a shorted capacitor of polar (Pca21) Hf0.5Zr0.5O2 (001) between Ti-ended TiN(111) electrodes, 8 cation planes thick, ordered alloy, rock-salt TiN strained to fit the film, abrupt single-domain model, polarization counted from cubic fluorite, with Mo in place of the metal of the electrode's first plane at its top interface, polarized away from the top interface, at the interface that the polarization points toward; r2SCAN+rVV10 (remark: not checked against measurements; the film became distorted at an interface; the film reconstructed here); areal density of contacts from the film's Zr to the electrode's Ti: 13.9 per nm²; shortest length of contacts from the film's Zr to the electrode's Ti: 2.87 Å; mean length of contacts from the film's Zr to the electrode's Ti: 3.38 Å